First-principles data

formula & case & theory & remark & result \\
\hline
the reaction SiClI* → SiI* + Cl* on Ru/Si-terminated CsCl-type RuSi(110) & - & rev-vdW-DF2 & not checked against measurements & ΔrE for separately adsorbed species 0.39 eV \\
the reaction tmeda* → CH3N(CH3)CH2CHN(CH3)CH3* + H* on Ni(111) & tmeda: tetramethylethylenediamine & r²SCAN+rVV10//rev-vdW-DF2 & not checked against measurements & ΔrE for separately adsorbed species -0.23 eV \\
*MoO(OH)Cl2 → *MoO2Cl2 + *H over Mo(111) & - & r²SCAN+rVV10//rev-vdW-DF2 & this method puts whole depositions too far uphill & ΔrE for separately adsorbed species -0.54 eV \\
the reaction SiH2CH2CHCH2* → CH2CHCH2* + SiH2* on Co/Si-terminated CoSi2(110) & - & RPBE//rev-vdW-DF2 & not checked against measurements & ΔrE for separately adsorbed species 0.31 eV \\
amorphous Si3N4 with 4.3 F and 4.3 NH per nm² & etch step F2(g) → F (on a further H) + F (on a further N), with the surface's N-H parted, which frees HF (the first reaction of F2 near the Si-N back bond of (*N)3SiF), at a site with one N that starts bonded to Si at 1.74, Si at 1.77 and Si at 1.79 Å, 1.16 nm² cell & HSE06-D3(BJ)//r²SCAN+rVV10 & not checked against measurements; its edge-sharing tetrahedra may be unusually reactive; one patch of a glass that a learned potential made; one site of one small amorphous model; the surface is metastable, as it has a lower form & energy of the product state with respect to the non-interacting reactants -1.95 eV \\
reaction Si3H8* → SiH3SiH2* + SiH3* on Si-terminated C54-TiSi2(111) precovered with 8.8 Br per nm² & lateral cell area: 1.36 nm² & rev-vdW-DF2 & not checked against measurements; the surface itself rearranges; the layer rearranges into a lower form than its reference; it may split as it lands; the layer rearranges into a higher form than its reference, and a lower one may exist; an adsorbed state may be short-lived; the layer has a lower arrangement that the search missed; the search may have missed a lower arrangement of the layer; may include a further rebuilding of the surface; the layer is metastable & ΔrE for separately adsorbed species 0.83 eV \\
amorphous HfO2 surface bearing 6.7 OH groups per nm² & reaction O-H* + HfCl4 → O-HfCl3* + HCl at a full inhibitor layer of ethanethiol (bound by EtSH + OH* → C2H5S* + H2O; 3.3 per nm²), slab cell with a surface area of 1.19 nm² & HSE06-D3(BJ)//r²SCAN+rVV10 & not checked against measurements; one patch of a glass that a learned potential made; the separated products may be too high & energy of the separated products relative to the separated reactants -0.83 eV \\
Ge(100)-2×1:H, with a single H on every dimer atom & reaction Ge-H* + SiH2Cl2 → Ge-Cl* + SiH3Cl, slab cell with a surface area of 1.28 nm² & rev-vdW-DF2//r²SCAN+rVV10 & not checked against measurements & ΔEr for forming the adsorbed products from the non-interacting reactants -0.16 eV; energy of the separated products relative to the separated reactants 0.09 eV; desorption energy of the gaseous by-product 0.26 eV \\